Calculated properties

Mo(CO)₆ precursor or reactant on an unpassivated β-Si₃N₄(0001) surface, coverage 0.67 per nm², intact by r2SCAN+rVV10 (remark: the surface is metastable, as it has a lower form; at best metastable, as a reacted form is lower in r2SCAN+rVV10) → shortest Mo-Si bond length between adsorbate and surface 2.56 Å, shortest O-Si bond length between adsorbate and surface 1.69 Å, shortest C-N bond length between adsorbate and surface 1.34 Å, largest change in C-O bond length on adsorption 0.232 Å, largest change in Mo-C bond length on adsorption 0.168 Å